DFT results

Pb3S2Se [C2/c]
functional: WC
calculated minimum direct band gap: 0.311 eV